TASK run on (V_N + H) complex near the h-BN/monolayer-MoS2 interface, 1.8 Å into the h-BN from interface 1 (remark: one site in one model; includes a wider rearrangement of the stack; its depth differs with its charge; the same calculation in HSE06 missed its lab check) finished: ε(+2/0) − E_VBM (monolayer MoS2) = 0.87 eV
r2SCAN+rVV10 run on single Co adatom on Cu(100) with Ge in a quarter of its top layer (remark: this method missed its lab check on metal adatoms; the added element's arrangement is assumed; one such structure, met by chance) finished: adsorption energy from the isolated gas-phase atom, surface-incorporated or rearranged configuration = -3.825 eV
PBEsol on r2SCAN geometries run on amorphous Al2O3 film with Mo(110) top and bottom electrodes and 6.2 × 10¹⁴ cm⁻² of extra oxygen, La on Al's site (2.4 Å into the amorphous Al2O3 from the electrode's outer plane; nearest its centre are La at 0.0 Å, O at 2.2 Å and O at 2.3 Å) in a stack (remark: atoms' shifts narrowly missed their lab check; one small model of the interface; the stack has a lower, rebuilt form) finished: defect-induced ΔE_B(Al 2p) (initial state, averaged over 2 atoms 3.1 Å from the defect center) = -0.29 eV, initial-state contribution to the defect-induced O 1s binding-energy shift of an atom 3.2 Å from the defect's center = 0.09 eV, initial-state contribution to the defect-induced Mo 3d binding-energy shift of an atom 3.3 Å from the defect's center = -0.12 eV, defect-induced ΔE_B(Al 2p) (initial state, averaged over 2 atoms 3.4 Å from the defect center) = 0.01 eV, defect-induced Mo 3d BE shift without final-state effects (one atom 3.4 Å from the defect center, lower signed value of the 2 site types there) = -0.15 eV, change in Mo 3d binding energy on introducing the defect (initial-state model, single atom, higher in value of 2 kinds of site 3.4 Å from the defect centre) = 0.08 eV
RPBE ΔSCF on r2SCAN+rVV10 geometries run on H/Ru(0001) (1 ML, fcc hollow), N atom (bonded to 3 C and Al) of intact adsorbed AlH3(NMe3), θ = 0.99 nm⁻² (remark: its lab check passed, but had no case like this; the hole is probably overscreened in this small cell) finished: BE(N 1s) relative to the Fermi edge with single-line experimental calibration = 401.27 eV
transition-state theory on r2SCAN+rVV10 run on α-cristobalite SiO2(101) with 4.9 single silanols per nm², reaction O-WCl3(OH)* + H2O → O-WCl2(OH)2* + HCl (co-reactant's ligand exchange; following O-H* + WCl5 → O-WCl4* + HCl and then O-WCl4* + H2O → O-WCl3(OH)* + HCl; the grafted W is bonded to one O and one OH of the surface), 1.63 nm² cell (remark: this method missed its lab check on barriers; a higher saddle may lie on the way; a lower path may exist; the products lie above the transition state) finished: log10 r (r in s⁻¹ per free site), from the gas phase at 1 Torr and 300 °C = 3.2, log10 r (r in s⁻¹ per free site), from the gas phase at 1 Torr and 400 °C = 3.1, log10 of the rate coefficient in s⁻¹ for crossing the barrier out of the adsorbed state at 100 °C = -1.2, log10 of the rate coefficient in s⁻¹ for crossing the barrier out of the adsorbed state at 200 °C = 1.6, log10 of the rate coefficient in s⁻¹ for crossing the barrier out of the adsorbed state at 300 °C = 3.5, log10 of the rate coefficient in s⁻¹ for crossing the barrier out of the adsorbed state at 400 °C = 4.8
r²SCAN run on a-InGaZnO (In:Ga:Zn = 1:3:6), Zn atom (bonded to 4 O at 1.93 to 2.00 Å), quenched, defect-free, sample ID 8 (remark: such values missed their lab check; a learned potential made the glass) finished: ⁶⁷Zn quadrupole coupling constant (C_Q) = 12.6 MHz, asymmetry parameter η of the electric field gradient tensor = 0.63
PBEsol ΔSCF on HSE06 geometries run on HfO2/SiO2/Si0.5Ge0.5(001) (channel strained to Si), added O atom (bonded to 1 H at 0.96 Å and 1 Si at 1.64 Å with an angle of 118°; 0.3 Å into the amorphous SiO2 from the Si0.5Ge0.5/SiO2 interface at the channel's upper face) at a Si dangling bond (backed by one Ge, one O and one Si) with added OH (charge 0; 0.2 Å into the amorphous SiO2 from the Si0.5Ge0.5/SiO2 interface at the channel's upper face) in a stack (remark: atoms' shifts narrowly missed their lab check; one small model of the interface; the alloy is an ordered stand-in) finished: O 1s binding energy shift with respect to the average peak position within the amorphous SiO2 on top of the channel without the defect = -0.56 eV, ground-state part of the O 1s core-level binding-energy shift vs. the average line in defect-free a-SiO2 on the channel's upper face = -0.14 eV, screening contribution to the O 1s CLS vs. the mean line in defect-free amorphous SiO2 on the upper face of the channel = -0.42 eV
BEEF-vdW on rescaled rev-vdW-DF2 geometries run on Cu in place of one Ni atom 1.4 Å below the Al-terminated NiAl(100) surface (remark: the same calculation in rev-vdW-DF2 missed its lab check on pure metals) finished: segregation energy relative to the equivalent site 4.3 Å below the surface (negative if this site is favored) = -0.01 eV
r²SCAN run on BAs:S (F-43m, N_S = 5.7×10²⁰ cm⁻³, 1.56% of As sites), neutral dopants in a periodic supercell, undoped r2SCAN lattice parameters, without SOC (remark: not checked against measurements) finished: number of delocalised electrons contributed per dopant = 1
r2SCAN+rVV10 run on clean Si(001)-2×1, with its top two layers of Ge, gain peak (mostly the As-H stretch of AsH2 bonded to Ge) in the infrared difference spectrum (after less before, reacting groups only, field normal to the surface, 20 cm-1 line width) of the step AsH3(g) → AsH2* + H* (at the two atoms of one dimer (bare Ge and bare Ge)), in-plane cell area of 2.4 nm² (remark: not checked against measurements; the product may have lower forms) finished: integrated absorption intensity A gained per cell, as for one IR line of equal height = 3.7 km/mol
PBEsol ΔSCF on r2SCAN+rVV10 geometries run on clean Mo(110), Co atom (in C11H10Co2O5; bonded to 4 C and Co, and to Mo of the surface) of the adsorbed product of the step CCTBA → CO* + C11H10Co2O5* (CCTBA dissociates at its Co-C bond), θ = 0.89 nm⁻² (remark: not checked against measurements; the product may have lower forms; less sure for a transition metal in a compound) finished: core-level Co 2p3/2 binding-energy shift (relative to Co bonded to 5 C and Co in gaseous CCTBA, after adding the adsorbate-free surface's work function) = -2.83 eV
r²SCAN run on amorphous indium-zinc oxide (1:2 In:Zn), Zn atom (bonded to 4 O; 3.99 Å from the defect) at interstitial H (charge -1; as H on metal; nearest metals Zn at 1.6 Å, In at 1.8 Å, Zn at 2.3 Å, Zn at 3.3 Å and In at 3.4 Å) (remark: not checked against measurements; a learned potential made the glass; usually not the lowest form at this charge; without the cell's charged background, about 0.2 eV higher per unit of positive charge; with the core hole its sign may differ) finished: initial-state contribution to the Zn 1s binding energy shift from the average over Zn atoms in the defect-free film = 0.14 eV, initial-state contribution to the Zn 1s binding energy shift, referenced to the same atom with no defect present = 0.09 eV
G0W0@ωB97X-D3(BJ)//ωB97X-D3(BJ) run on gaseous AsMe2(SMe), name: (methanethiolato)dimethylarsine (remark: not checked against measurements) finished: ionisation energy of occupied level 10, counted from the highest, degenerate levels grouped = 20.3 eV, ionisation energy of occupied level 11, counted from the highest, degenerate levels grouped = 22.3 eV, ionisation energy of occupied level 12, counted from the highest, degenerate levels grouped = 23.3 eV, ionisation energy of occupied level 13, counted from the highest, degenerate levels grouped = 24.2 eV
LAK on r2SCAN geometries run on amorphous indium-zinc oxide (5:1 In:Zn), In atom (bonded to 5 O; 2.85 Å from the defect) at interstitial H (charge +1; as a hydroxyl; nearest metals Zn at 2.4 Å, In at 2.7 Å, In at 2.8 Å, In at 3.0 Å and In at 3.5 Å) (remark: such values missed their lab check, which had only other elements; a learned potential made the glass; the sign means little, as η is near 1) finished: ¹¹⁵In quadrupolar coupling constant C_Q = -214 MHz
HSE06 run on an O vacancy near the interface of amorphous ZrO2 on amorphous Al2O3, 0.1 Å into the amorphous Al2O3 from interface 1, at a site bonded to 2 Al + 1 Zr (remark: one site in one model; this method missed its lab check) finished: U_eff (q = 0) = 1.18 eV, U_eff (q = -1) = 0.55 eV
ωB97X-D3(BJ) run on gaseous Al(CH3CH(CH3)O)(CH3C(O)O)(CH3) finished: molecular dipole moment = 3.14 D
HSE06 ΔSCF on r2SCAN+rVV10 geometries run on hydroxylated monoclinic HfO2(-111), with 2.3 terminal OH and 2.3 bridging OH per nm², Si atom (bonded to C and 3 Cl, and to O of the surface) of intact adsorbed SiMeCl3, coverage 0.76 per nm² (remark: not checked against measurements; at best metastable, as a reacted form is lower) finished: core-level Si 2p3/2 binding-energy shift (relative to Si bonded to C and 3 Cl in gaseous SiMeCl3) = -0.96 eV
rev-vdW-DF2 run on the reaction Ta(HN(CH3)2)(N(CH3)2)4(NH2)* → Ta(N(CH3)2)4(NH2)* + HN(CH3)2* on N-terminated ε-TaN(10-11) (remark: this method missed its lab check) finished: activation barrier relative to the adsorbed reactant = 0.31 eV
CCSD(T)//ωB97X-D3(BJ) run on loss of isopropyl from gas-phase Ti(iPr)Cl3 to give TiCl3 (remark: not checked against measurements; some of this molecule's thresholds have a large triples correction) finished: bond dissociation energy at 0 K = 2.27 eV
LC-ωPBE-D3(BJ)/SMD//B3LYP-D4 run on wet-etch step in which aqueous NH2O⁻ cleaves the SiC or SiCO model cluster SiF3-CH2SiH3 at the Si-C bond, plus 3 explicit H2O, etchant conc. 1 M, proceeding associatively (remark: this method missed its lab check; no saddle was found, so a constrained structure stands in for it) finished: free energy of TS1 with respect to the isolated reactants at 25 °C (Si–O formation with 2 H transfers) = 43.5 kJ/mol
ωB97M-V//ωB97X-D3(BJ) run on gas-phase dissociative ionization e⁻ + Al(OH)(Me-amd)2 → Al(Me-amd)2 + OH⁺ + 2 e⁻, Me-amd: N,N'-dimethylacetamidinato (remark: not checked against measurements) finished: thermochemical reaction threshold ΔE(0 K) = 18.76 eV
B2GP-PLYP-D3(BJ)//ωB97X-D3(BJ) run on gas-phase dissociative ionization e⁻ + Cr(CO)5(NCMe) → Cr(CO)5⁺ + MeCN + 2 e⁻, NCMe: acetonitrile (remark: not checked against measurements; the double hybrid and the other functionals disagree; a ground state's spin is unsure) finished: thermochemical reaction threshold ΔE(0 K) = 10.42 eV
PBEsol on HSE06 geometries run on ordered Hf0.5Zr0.5O2 in Pc, Pt substitutional on Hf, polar orthorhombic phase, Hf and Zr in alternate (001) planes, charge +1, spin 1/2, about C1 symmetry, nucleus: Hf with 7 O at 2.01 to 2.43 Å, 2.43 Å from the atom with the most spin (remark: hardly checked against measurements for such a metal; the isotropic part lacks core polarization) finished: isotropic hyperfine coupling constant of ¹⁷⁷Hf = -4.34 MHz, ¹⁷⁷Hf dipolar HFC A_dip (A∥ = A_iso + 2A_dip) = -0.20 MHz
r2SCAN-D4//ωB97X-D3(BJ) run on gas-phase reaction MoH2Cp2 + cyclo[CH2SiH2CH2SiH2] → MoH(CH2SiH2CH2SiH3)Cp2, second reactant: a molecular model of a carbosilane ring of two Si; surface modeled: a low-k organosilicate (remark: not checked against measurements) finished: 298 K activation enthalpy for the singlet channel measured from the separated-reactant asymptote = 230.9 kJ/mol
HSE06 run on ordered PbZr0.5Ti0.5O3 in R3m, Fe substitutional on Zr (remark: less sure for a partly filled d or f shell; a charge may not be stable; the carriers may be the host's own; the host's gap is unsure; this method missed its lab check) finished: (2-/3-) defect level above the top of the valence band = 3.25 eV, (2-/3-) defect level below the bottom of the conduction band = 0.67 eV, (3-/4-) defect level above the top of the valence band = 3.48 eV, (3-/4-) defect level below the bottom of the conduction band = 0.44 eV
RPBE run on GeTe in R3m, polar rhombohedral, shear system (11-20)[-1101], other five stress components relaxed (remark: the structure may change to another form before the highest stress) finished: τ_true at shear strain γ = 6.6% = 1.28 GPa, τ_true at shear strain γ = 7% = 1.33 GPa, τ_true at shear strain γ = 8.8% = 1.47 GPa, τ_true at shear strain γ = 10.5% = 1.51 GPa, τ_true at shear strain γ = 12.2% = 1.45 GPa, τ_true at shear strain γ = 14% = 1.13 GPa
r2SCAN on r2SCAN+rVV10 geometries run on clean Pt(111), C atom (bonded to 2 H, C and S) of intact adsorbed EtSH, θ = 0.94 nm⁻² finished: C Bader charge (ground state) = -0.11 e, QTAIM charge of C in the presence of the core hole, including the hole's charge = -1.08 e, screening electrons gained by the adsorbate with the core hole (Bader count, which overstates charge transfer) = 0.55
PBEsol run on In2O3 in Ia-3, bixbyite (Ia-3), shear system (011)[11-1] with the other five stress components relaxed finished: τ_true at shear strain γ = 21% = 11.1 GPa, τ_true at shear strain γ = 24.5% = 11.9 GPa, τ_true at shear strain γ = 26.2% = 11.9 GPa, τ_true at shear strain γ = 26.7% = 11.8 GPa, τ_true at shear strain γ = 27.1% = 11.5 GPa, τ_true at shear strain γ = 28% = 11.4 GPa
HSE06 run on A-type La2O3, native O interstitial paired with a native O interstitial, charge -1, spin 1/2, about C1 symmetry, nucleus: O with 4 La at 2.34 to 2.42 Å and 1 O at 2.49 Å, 2.49 Å from the atom with the most spin (remark: this charge is never the stable one) finished: net p-electron spin within the atom's projector augmented-wave sphere = 0.085 electrons
rev-vdW-DF2 run on reaction Si3H8* → SiH3SiH2* + SiH3* on Ru/Si-terminated CsCl-type RuSi(110) precovered with 6.2 CO per nm², in-plane cell area 0.97 nm² (remark: the barrier may be too high, as the path starts above the reactants' lowest state; the saddle has no imaginary mode on a rigid slab; the surface itself rearranges) finished: Si–Si separation in the transition state of the bond undergoing scission = 2.64 Å, net adsorbate charge at the transition state from Bader analysis = 0.27 e, ZPE correction to the forward barrier = 0.01 eV
HSE06 run on monoclinic ZrO2 in P21/c, N substitutional on O paired with a C substitutional on O, charge +2, spin 1/2, on the O site with 3 Zr at a mean 2.09 Å and the O site with 3 Zr at a mean 2.09 Å, about C1 symmetry, nucleus: Zr with 5 O at 2.06 to 2.18 Å, 1 N at 2.28 Å and 1 C at 2.29 Å, 2.29 Å from the atom with the most spin (remark: hardly checked against measurements for such a metal; much of the isotropic part may be the PAW potential's error; the isotropic part is numerically unsure by about 3 MHz; the orbital term is left out, and may be large; the isotropic part lacks core polarization) finished: ⁹¹Zr isotropic hyperfine coupling constant = 26.4 MHz
TASK run on missing O atom with 2 H atoms added, near the boundary of amorphous HfO2 on amorphous Al2O3, at a depth of 0.1 Å in amorphous Al2O3 from interface 1 (remark: one site in one model; shallow levels aren't counted; the passivant doesn't stay bonded at the defect; the defect moves or rebonds away from this site; a nearby site is lower; a lower state of another sort isn't counted; its depth differs with its charge) finished: most stable defect charge state with the Fermi energy at the amorphous HfO2 valence-band edge = 4 e, stable defect charge for the Fermi level at the bottom of the conduction band of amorphous HfO2 = 0.00 e